{"formula": "monoclinic NaErO2", "sg": "C2/c, no. 15", "case": "Cr-on-Er substitution (CrEr), 4e Wyckoff site, (x, y, z) = (0, 0.31, 0.25)", "xc": "r2SCAN with HSE06 band edges", "zero phonon line (electron capture at charge +1) [eV]": 4.06, "relaxation energy (electron capture at charge +1) [eV]": 1.23, "mean phonon energy (electron capture at charge +1) [meV]": 64, "lower bound on the Huang Rhys factor (electron capture at charge +1)": 19.3, "classical barrier to nonradiative capture (electron capture at charge +1) [eV]": 1.62, "emission peak if radiative (electron capture at charge +1) [eV]": 2.83}